DFT results

formula; symmetry; system; theory; remark; E_form [eV]
Ni2RhSc4; R-3m; neutral Ni self-interstitial, supercell size: 28 atoms, reference: pure elements; WC; doubtful: it includes the strain energy of another functional's geometry; -1.3
ordered GeS0.125Se0.875; Cm; neutral interstitial Cu atom, supercell size: 32 atoms, reference: pure elements; r²SCAN+rVV10; -; 1.3
Zn2AgSc; Fm-3m; neutral Ag vacancy, supercell size: 32 atoms, reference: pure elements; AM05; doubtful: it includes the strain energy of another functional's geometry; 2.6
FeMn5Ge3; P63/mcm; neutral Ge vacancy, supercell size: 36 atoms, reference: pure elements; DFT (r2SCAN); -; 0.7